Relaxed structures from a DFT study of interstitial V at the 30° Shockley partial in Si (Fd-3m)

They can include metastable forms and reference structures, such as a clean host or a free molecule. Learned potentials proposed many of the starting structures, and made any amorphous part.

The defect in the perfect supercell (Si576V, charge +1, net moment 4 μB), relaxed in r2SCAN:
577
Lattice="20.0042 -18.8602 0 20.0042 18.8602 0 0 0 15.3993" pbc="T T T"
Si 20.006 -16.501 0.001
Si 22.228 -15.717 0.001
Si 15.559 -13.357 0.001
Si 22.227 -13.359 0.001
Si 17.782 -12.572 0.001
Si 24.449 -12.575 0.001
Si 11.114 -10.215 0
Si 17.781 -10.215 0
Si 24.447 -10.217 0.001
Si 13.336 -9.43 0
Si 20.004 -9.43 0
Si 26.67 -9.433 0.001
Si 13.336 -7.072 0
Si 20.003 -7.073 0
Si 26.67 -7.076 0
Si 8.891 -6.287 0.001
Si 15.559 -6.287 0.001
Si 22.225 -6.287 0
Si 28.894 -6.29 0.002
Si 8.892 -3.93 0.001
Si 15.558 -3.93 0
Si 22.224 -3.93 -0.001
Si 28.868 -3.934 0.007
Si 35.564 -3.934 0.006
Si 4.452 -3.143 0.002
Si 11.114 -3.145 0.001
Si 17.78 -3.144 0
Si 24.446 -3.142 0
Si 4.448 -0.786 0.001
Si 11.114 -0.788 0.001
Si 17.781 -0.787 0.001
Si 24.447 -0.785 0
Si 31.113 -0.759 0.007
Si 37.789 -0.783 0.003
Si 0.004 0.002 0.002
Si 6.67 -0.001 0.001
Si 13.336 -0.003 0.001
Si 20.003 0 0
Si 26.669 0.002 0
Si 33.343 0.002 0.002
Si 6.668 2.356 0.001
Si 13.336 2.354 0.001
Si 20.004 2.357 0
Si 26.671 2.359 0
Si 33.342 2.361 0
Si 8.891 3.141 0.001
Si 15.56 3.137 0.002
Si 22.226 3.143 0
Si 28.893 3.146 0
Si 35.564 3.146 0.001
Si 8.89 5.498 0.001
Si 15.562 5.493 0.005
Si 22.227 5.501 0.001
Si 28.895 5.503 0
Si 11.113 6.282 0.002
Si 17.782 6.285 0
Si 24.449 6.287 0
Si 31.117 6.288 0.001
Si 11.111 8.64 0.003
Si 17.784 8.643 0.002
Si 24.45 8.644 0.001
Si 13.332 9.428 0.002
Si 20.006 9.428 0.001
Si 26.672 9.431 0
Si 13.341 11.789 0.007
Si 20.006 11.785 0.003
Si 26.673 11.788 0
Si 15.559 12.574 0.012
Si 22.229 12.573 0
Si 22.235 14.93 0.005
Si 17.782 15.721 0.002
Si 31.072 -3.112 0.067
Si 18.894 -15.715 1.926
Si 18.893 -13.358 1.925
Si 25.56 -13.361 1.926
Si 14.448 -12.572 1.925
Si 21.116 -12.573 1.925
Si 14.447 -10.215 1.925
Si 21.114 -10.216 1.925
Si 27.781 -10.219 1.926
Si 10.002 -9.43 1.925
Si 16.67 -9.43 1.925
Si 23.337 -9.431 1.925
Si 10.002 -7.073 1.925
Si 16.67 -7.073 1.925
Si 23.336 -7.074 1.925
Si 30.003 -7.076 1.927
Si 12.225 -6.287 1.925
Si 18.892 -6.287 1.925
Si 25.559 -6.287 1.925
Si 32.223 -6.29 1.929
Si 5.56 -3.93 1.927
Si 12.226 -3.93 1.925
Si 18.891 -3.93 1.924
Si 25.55 -3.93 1.928
Si 32.236 -3.934 1.943
Si 7.782 -3.144 1.926
Si 14.448 -3.145 1.925
Si 21.113 -3.143 1.924
Si 27.768 -3.139 1.933
Si 34.452 -3.137 1.929
Si 1.114 -0.785 1.926
Si 7.781 -0.787 1.926
Si 14.448 -0.788 1.926
Si 21.114 -0.786 1.925
Si 27.777 -0.782 1.926
Si 34.454 -0.781 1.928
Si 3.337 0 1.926
Si 10.003 -0.002 1.926
Si 16.67 -0.003 1.926
Si 23.335 0.001 1.925
Si 29.996 0.013 1.933
Si 36.676 0.004 1.927
Si 3.335 2.357 1.926
Si 10.002 2.356 1.926
Si 16.671 2.354 1.927
Si 23.337 2.358 1.925
Si 30.003 2.368 1.928
Si 36.676 2.361 1.926
Si 5.557 3.142 1.926
Si 12.225 3.14 1.926
Si 18.892 3.142 1.925
Si 25.559 3.145 1.925
Si 32.229 3.145 1.925
Si 12.225 5.498 1.926
Si 18.894 5.5 1.926
Si 25.561 5.502 1.925
Si 32.23 5.503 1.925
Si 7.779 6.284 1.926
Si 14.446 6.285 1.925
Si 21.116 6.286 1.926
Si 27.782 6.289 1.924
Si 14.448 8.643 1.926
Si 21.117 8.643 1.926
Si 27.784 8.646 1.925
Si 9.999 9.427 1.927
Si 16.67 9.428 1.926
Si 23.339 9.43 1.926
Si 16.675 11.784 1.931
Si 23.34 11.787 1.926
Si 18.895 12.574 1.926
Si 25.562 12.573 1.925
Si 18.894 14.931 1.926
Si 21.117 15.718 1.925
Si 28.889 -6.288 3.85
Si 17.784 15.719 3.85
Si 20.005 -16.501 3.85
Si 22.228 -15.716 3.85
Si 15.559 -13.357 3.85
Si 22.227 -13.359 3.85
Si 17.782 -12.572 3.85
Si 24.449 -12.574 3.85
Si 11.114 -10.215 3.85
Si 17.781 -10.215 3.85
Si 24.448 -10.217 3.85
Si 13.336 -9.43 3.85
Si 20.004 -9.43 3.85
Si 26.67 -9.432 3.85
Si 13.336 -7.072 3.85
Si 20.003 -7.073 3.85
Si 26.668 -7.075 3.85
Si 8.891 -6.287 3.85
Si 15.559 -6.287 3.85
Si 22.226 -6.287 3.85
Si 8.893 -3.93 3.85
Si 15.559 -3.93 3.85
Si 22.22 -3.93 3.85
Si 28.887 -3.931 3.85
Si 35.567 -3.93 3.85
Si 4.446 -3.143 3.85
Si 11.115 -3.144 3.85
Si 17.781 -3.145 3.85
Si 24.439 -3.142 3.85
Si 31.107 -3.136 3.85
Si 4.447 -0.786 3.85
Si 11.114 -0.787 3.85
Si 17.782 -0.788 3.85
Si 24.445 -0.785 3.85
Si 31.116 -0.778 3.85
Si 37.788 -0.784 3.85
Si 0.003 0.002 3.85
Si 6.67 -0.001 3.85
Si 13.337 -0.002 3.85
Si 20.003 0 3.85
Si 26.666 0.004 3.85
Si 33.339 0.005 3.85
Si 6.668 2.356 3.85
Si 13.336 2.355 3.85
Si 20.004 2.357 3.85
Si 26.669 2.361 3.85
Si 33.341 2.362 3.85
Si 8.891 3.141 3.85
Si 15.558 3.142 3.85
Si 22.226 3.143 3.85
Si 35.564 3.146 3.85
Si 28.89 3.152 3.85
Si 8.89 5.498 3.85
Si 15.559 5.5 3.85
Si 22.227 5.5 3.85
Si 28.893 5.507 3.85
Si 11.112 6.283 3.85
Si 17.782 6.285 3.85
Si 24.45 6.287 3.85
Si 31.118 6.287 3.85
Si 11.112 8.641 3.85
Si 17.783 8.642 3.85
Si 24.451 8.644 3.85
Si 13.334 9.427 3.85
Si 20.005 9.429 3.85
Si 26.673 9.43 3.85
Si 13.337 11.784 3.85
Si 20.007 11.787 3.85
Si 26.673 11.787 3.85
Si 15.558 12.574 3.85
Si 22.229 12.573 3.85
Si 22.227 14.93 3.85
Si 18.894 -15.715 5.775
Si 18.893 -13.358 5.775
Si 25.56 -13.361 5.775
Si 14.448 -12.572 5.775
Si 21.116 -12.573 5.775
Si 14.448 -10.215 5.775
Si 21.114 -10.216 5.775
Si 27.781 -10.219 5.774
Si 10.002 -9.43 5.775
Si 16.67 -9.43 5.775
Si 23.337 -9.431 5.775
Si 10.002 -7.073 5.775
Si 16.67 -7.073 5.775
Si 23.336 -7.074 5.776
Si 30.003 -7.076 5.773
Si 12.225 -6.287 5.775
Si 18.892 -6.287 5.775
Si 25.559 -6.287 5.775
Si 32.223 -6.29 5.772
Si 5.56 -3.93 5.773
Si 12.226 -3.93 5.775
Si 18.891 -3.93 5.776
Si 25.55 -3.93 5.773
Si 32.236 -3.934 5.757
Si 7.782 -3.144 5.774
Si 14.448 -3.145 5.775
Si 21.112 -3.143 5.776
Si 27.768 -3.139 5.768
Si 34.453 -3.137 5.771
Si 1.114 -0.785 5.774
Si 7.781 -0.787 5.775
Si 14.448 -0.788 5.775
Si 21.114 -0.786 5.775
Si 27.778 -0.782 5.774
Si 34.454 -0.781 5.773
Si 3.336 0 5.775
Si 10.003 -0.002 5.775
Si 16.67 -0.003 5.774
Si 23.335 0.001 5.776
Si 29.997 0.013 5.767
Si 36.676 0.004 5.774
Si 3.335 2.357 5.775
Si 10.002 2.356 5.775
Si 16.671 2.354 5.773
Si 23.337 2.358 5.775
Si 30.003 2.368 5.773
Si 36.676 2.361 5.774
Si 5.557 3.142 5.775
Si 12.225 3.14 5.775
Si 18.892 3.142 5.775
Si 25.559 3.145 5.776
Si 32.229 3.145 5.775
Si 12.225 5.498 5.774
Si 18.894 5.5 5.775
Si 25.561 5.502 5.775
Si 32.23 5.503 5.776
Si 7.779 6.284 5.775
Si 14.447 6.284 5.775
Si 21.116 6.286 5.775
Si 27.782 6.289 5.776
Si 14.448 8.643 5.774
Si 21.117 8.643 5.774
Si 27.784 8.646 5.776
Si 9.999 9.427 5.774
Si 16.67 9.427 5.774
Si 23.339 9.43 5.775
Si 16.674 11.784 5.769
Si 23.339 11.787 5.775
Si 18.895 12.574 5.774
Si 25.562 12.573 5.775
Si 18.894 14.931 5.774
Si 21.117 15.718 5.775
Si 31.072 -3.111 7.633
Si 20.005 -16.501 7.7
Si 22.228 -15.717 7.7
Si 15.559 -13.357 7.7
Si 22.227 -13.359 7.7
Si 17.782 -12.572 7.7
Si 24.449 -12.575 7.7
Si 11.114 -10.215 7.7
Si 17.781 -10.215 7.7
Si 24.447 -10.217 7.7
Si 13.336 -9.43 7.7
Si 20.004 -9.43 7.7
Si 26.67 -9.433 7.699
Si 13.336 -7.072 7.7
Si 20.003 -7.073 7.7
Si 26.67 -7.076 7.7
Si 8.891 -6.287 7.7
Si 15.559 -6.287 7.7
Si 22.225 -6.287 7.7
Si 28.894 -6.29 7.698
Si 8.892 -3.93 7.7
Si 15.558 -3.93 7.7
Si 22.224 -3.93 7.701
Si 28.868 -3.934 7.693
Si 35.564 -3.935 7.694
Si 4.452 -3.143 7.698
Si 11.114 -3.145 7.7
Si 17.78 -3.144 7.7
Si 24.446 -3.142 7.7
Si 4.448 -0.786 7.699
Si 11.114 -0.788 7.7
Si 17.781 -0.787 7.7
Si 24.447 -0.785 7.7
Si 31.113 -0.759 7.693
Si 37.789 -0.783 7.697
Si 0.004 0.002 7.699
Si 6.67 -0.001 7.7
Si 13.336 -0.003 7.7
Si 20.003 0 7.7
Si 26.669 0.002 7.7
Si 33.343 0.002 7.698
Si 6.668 2.356 7.7
Si 13.336 2.354 7.699
Si 20.004 2.357 7.7
Si 26.671 2.36 7.7
Si 33.342 2.361 7.701
Si 8.891 3.141 7.7
Si 15.56 3.137 7.698
Si 22.226 3.144 7.7
Si 28.893 3.146 7.701
Si 35.564 3.147 7.699
Si 8.89 5.498 7.699
Si 15.562 5.493 7.695
Si 22.227 5.501 7.7
Si 28.895 5.503 7.701
Si 11.113 6.282 7.699
Si 17.782 6.285 7.7
Si 24.449 6.287 7.7
Si 31.117 6.288 7.7
Si 11.111 8.64 7.697
Si 17.784 8.643 7.698
Si 24.45 8.644 7.7
Si 13.332 9.428 7.699
Si 20.006 9.428 7.699
Si 26.672 9.431 7.7
Si 13.341 11.788 7.694
Si 20.006 11.785 7.698
Si 26.673 11.788 7.7
Si 15.558 12.573 7.689
Si 22.229 12.573 7.7
Si 22.235 14.93 7.695
Si 17.781 15.721 7.699
Si 32.172 -3.889 9.532
Si 18.895 -15.715 9.624
Si 18.893 -13.357 9.625
Si 25.56 -13.361 9.625
Si 14.448 -12.572 9.625
Si 21.116 -12.573 9.625
Si 14.447 -10.215 9.625
Si 21.114 -10.216 9.625
Si 27.779 -10.219 9.624
Si 10.002 -9.43 9.625
Si 16.67 -9.43 9.625
Si 23.337 -9.431 9.625
Si 10.002 -7.073 9.625
Si 16.669 -7.073 9.625
Si 23.335 -7.074 9.625
Si 29.999 -7.078 9.629
Si 12.225 -6.287 9.625
Si 18.892 -6.287 9.625
Si 25.558 -6.288 9.624
Si 32.221 -6.296 9.614
Si 5.559 -3.93 9.624
Si 12.225 -3.93 9.625
Si 18.891 -3.93 9.625
Si 25.556 -3.931 9.626
Si 7.782 -3.144 9.625
Si 14.447 -3.145 9.625
Si 21.113 -3.143 9.625
Si 27.778 -3.14 9.625
Si 34.458 -3.133 9.613
Si 1.116 -0.785 9.622
Si 7.78 -0.787 9.625
Si 14.447 -0.787 9.625
Si 21.114 -0.786 9.625
Si 27.78 -0.783 9.626
Si 34.454 -0.777 9.63
Si 3.338 0.001 9.624
Si 10.003 -0.002 9.625
Si 16.67 -0.002 9.625
Si 23.336 0.001 9.625
Si 30.001 0.004 9.626
Si 36.68 0.005 9.62
Si 3.335 2.358 9.624
Si 10.002 2.355 9.624
Si 16.671 2.355 9.624
Si 23.337 2.358 9.625
Si 30.006 2.362 9.626
Si 36.676 2.363 9.624
Si 5.558 3.142 9.625
Si 12.225 3.138 9.624
Si 18.892 3.142 9.625
Si 25.559 3.145 9.625
Si 32.229 3.147 9.624
Si 12.225 5.495 9.623
Si 18.894 5.5 9.625
Si 25.561 5.502 9.625
Si 32.229 5.504 9.625
Si 7.779 6.283 9.624
Si 14.451 6.27 9.621
Si 21.116 6.286 9.625
Si 27.783 6.288 9.625
Si 14.458 8.627 9.607
Si 21.117 8.643 9.624
Si 27.784 8.645 9.625
Si 9.999 9.424 9.62
Si 16.674 9.427 9.625
Si 23.34 9.43 9.625
Si 16.67 11.787 9.607
Si 23.34 11.787 9.624
Si 18.897 12.571 9.625
Si 25.562 12.573 9.625
Si 18.913 14.927 9.607
Si 21.132 15.718 9.621
Si 20.007 -16.497 11.55
Si 22.231 -15.715 11.55
Si 15.56 -13.356 11.55
Si 22.227 -13.358 11.55
Si 17.783 -12.572 11.55
Si 24.45 -12.575 11.55
Si 11.114 -10.215 11.55
Si 17.781 -10.215 11.55
Si 24.447 -10.218 11.55
Si 13.336 -9.43 11.55
Si 20.004 -9.43 11.55
Si 26.67 -9.434 11.55
Si 13.336 -7.072 11.55
Si 20.003 -7.073 11.55
Si 26.663 -7.078 11.55
Si 8.891 -6.287 11.55
Si 15.558 -6.287 11.55
Si 22.225 -6.287 11.55
Si 28.886 -6.297 11.549
Si 8.892 -3.93 11.55
Si 15.558 -3.93 11.55
Si 22.224 -3.93 11.55
Si 28.884 -3.945 11.549
Si 35.674 -3.893 11.55
Si 4.45 -3.143 11.55
Si 11.114 -3.145 11.55
Si 17.781 -3.144 11.55
Si 24.446 -3.142 11.55
Si 31.094 -3.127 11.549
Si 4.447 -0.786 11.55
Si 11.114 -0.787 11.55
Si 17.781 -0.787 11.55
Si 24.446 -0.785 11.55
Si 37.793 -0.761 11.55
Si 0.013 0.006 11.55
Si 6.67 -0.002 11.55
Si 13.336 -0.002 11.55
Si 20.003 0 11.55
Si 26.668 0.003 11.55
Si 6.667 2.355 11.55
Si 13.336 2.355 11.55
Si 20.004 2.357 11.55
Si 26.671 2.36 11.55
Si 8.89 3.138 11.55
Si 15.559 3.138 11.55
Si 22.226 3.143 11.55
Si 28.892 3.146 11.55
Si 35.566 3.148 11.55
Si 8.886 5.495 11.55
Si 22.227 5.501 11.55
Si 28.895 5.504 11.55
Si 17.782 6.284 11.55
Si 24.449 6.287 11.55
Si 31.117 6.288 11.55
Si 11.092 8.628 11.55
Si 17.785 8.642 11.55
Si 24.451 8.644 11.55
Si 20.007 9.428 11.55
Si 26.673 9.43 11.55
Si 20.007 11.785 11.55
Si 26.673 11.787 11.55
Si 15.582 12.557 11.55
Si 22.23 12.573 11.55
Si 22.233 14.929 11.55
Si 17.865 15.744 11.549
V 33.34 -4.715 11.55
Si 31.128 -0.771 11.55
Si 33.347 0.012 11.55
Si 33.342 2.368 11.55
Si 15.562 5.495 11.55
Si 11.111 6.272 11.55
Si 13.338 9.342 11.55
Si 13.339 11.671 11.55
Si 18.895 -15.715 13.475
Si 18.893 -13.358 13.475
Si 25.56 -13.361 13.475
Si 14.448 -12.572 13.475
Si 21.116 -12.573 13.475
Si 14.448 -10.215 13.475
Si 21.114 -10.216 13.475
Si 27.779 -10.219 13.475
Si 10.002 -9.43 13.475
Si 16.67 -9.43 13.475
Si 23.337 -9.431 13.475
Si 10.002 -7.073 13.475
Si 16.67 -7.073 13.475
Si 23.335 -7.074 13.475
Si 29.999 -7.078 13.469
Si 12.225 -6.287 13.475
Si 18.892 -6.287 13.475
Si 25.558 -6.288 13.476
Si 32.221 -6.297 13.486
Si 5.559 -3.93 13.475
Si 12.225 -3.93 13.475
Si 18.891 -3.93 13.475
Si 25.556 -3.931 13.473
Si 7.782 -3.144 13.475
Si 14.447 -3.145 13.475
Si 21.113 -3.143 13.475
Si 27.779 -3.14 13.474
Si 34.458 -3.133 13.486
Si 1.116 -0.785 13.477
Si 7.78 -0.787 13.475
Si 14.447 -0.787 13.475
Si 21.114 -0.786 13.475
Si 27.78 -0.783 13.473
Si 34.454 -0.778 13.47
Si 3.338 0.001 13.475
Si 10.003 -0.002 13.475
Si 16.67 -0.002 13.475
Si 23.336 0.001 13.475
Si 30.001 0.004 13.474
Si 36.679 0.005 13.479
Si 3.335 2.358 13.475
Si 10.002 2.355 13.475
Si 16.671 2.355 13.475
Si 23.337 2.358 13.475
Si 30.006 2.362 13.474
Si 36.676 2.363 13.475
Si 5.558 3.142 13.475
Si 12.225 3.138 13.475
Si 18.892 3.142 13.475
Si 25.559 3.145 13.475
Si 32.229 3.147 13.476
Si 12.225 5.495 13.477
Si 18.894 5.5 13.475
Si 25.561 5.502 13.475
Si 32.229 5.504 13.475
Si 7.779 6.283 13.475
Si 14.451 6.27 13.479
Si 21.116 6.286 13.475
Si 27.783 6.288 13.475
Si 14.458 8.626 13.493
Si 21.117 8.643 13.475
Si 27.784 8.645 13.475
Si 9.999 9.423 13.479
Si 16.674 9.427 13.474
Si 23.34 9.43 13.475
Si 16.67 11.788 13.492
Si 23.34 11.787 13.475
Si 18.897 12.571 13.474
Si 25.562 12.573 13.475
Si 18.912 14.927 13.492
Si 21.132 15.718 13.478
Si 32.172 -3.889 13.567
